First-principles data

Formula  System  Method  Remark  Stretched Co-C bond length in the TS geometry (bond breaking) [angstrom]  ν‡ (magnitude of the imaginary frequency, fixed slab) [1/cm]  net Bader charge of the adsorbate at the transition state [e]  ZPE difference between transition state and initial state [eV]
reaction CoCp(CO)2* → Co(CO)2* + (Cp)* on Si-terminated CoSi2(111) precovered with 2.0 (Cp) per nm²  1.49 nm² surface supercell  rev-vdW-DF2  the layer rearranges into a higher form than its reference, and a lower one may exist; the search may have missed a lower arrangement of the layer; DFT didn't follow the whole path  2.08  97  -0.75  -0.08